{"compound": "amorphous Al2O3 with 7.2 OH per nm²", "system": "reaction [C2H5S2]* + MoCl5 → Cl* + [C2H5S2]MoCl4 at a full inhibitor layer of 1,2-ethanedithiol (bound by ethanedithiol + OH* → C2H5S2* + H2O; 2.7 per nm²), 1.11 nm² cell", "method": "r2SCAN+rVV10", "remark": "an unconfirmed saddle; one patch of a glass that a learned potential made; the slab has a lower form", "length of the reacting Mo–S bond in the transition-state structure [Å]": 2.43, "length of the reacting Cl–Al bond in the transition-state structure [Å]": 2.79, "length of the reacting Mo–Cl bond in the transition-state structure [Å]": 2.45, "length of the reacting S–Al bond in the transition-state structure [Å]": 2.41}
{"compound": "NH₂/H-terminated Si(100)-(2×1) (one of each per dimer, all NH₂ on the same side of the dimer row)", "system": "reaction [C4H9S]* + MoO2Cl2 → Cl* + [C4H9S]MoO2Cl at a full inhibitor layer of butanethiol (bound by BuSH + NH2* → C4H9S* + NH3; 3.4 per nm²), cell footprint 1.18 nm²", "method": "r2SCAN+rVV10", "remark": "an unconfirmed saddle", "length of the reacting Mo–S bond in the transition-state structure [Å]": 2.43, "length of the reacting Cl–Si bond in the transition-state structure [Å]": 2.47, "length of the reacting Mo–Cl bond in the transition-state structure [Å]": 2.60, "length of the reacting S–Si bond in the transition-state structure [Å]": 2.66}